Computed values

Compound & Space group & Functional & Remark & Result \\
\hline
ZrVMo & Imma & r2SCAN & - & maximum atomic magnetic moment μ$_{max}$ 0.58 μB; μ$_{0M}$ 0.00 T; magnitude of the spin polarisation of the Fermi-level density of states 0.00 %; min(E$_{non}$-FM) − E$_{FM}$ -5 meV per magnetic atom \\
cesium cerium sulfide CsCeS$_2$ & R$\bar{3}$m, #166 & r²SCAN+rVV10 & the magnetic order is undecided & maximum atomic magnetic moment μ$_{max}$ 0.99 μB; μ$_{0M}$ 0.09 T; min(E$_{non}$-FM) − E$_{FM}$ 0.0 meV per magnetic atom \\
rubidium iridium fluoride RbIrF$_6$ & R$\bar{3}$m, #166 & r2SCAN & - & maximum atomic magnetic moment μ$_{max}$ 0.91 μB; μ$_{0M}$ 0.00 T; min(E$_{non}$-FM) − E$_{FM}$ -3 meV per magnetic atom \\
niobium vanadium fluoride NbVF$_6$ & R$\bar{3}$, #148 & r²SCAN+rVV10 & - & maximum atomic magnetic moment μ$_{max}$ 2.10 μB; μ$_{0M}$ 0.44 T; min(E$_{non}$-FM) − E$_{FM}$ 8 meV per magnetic atom \\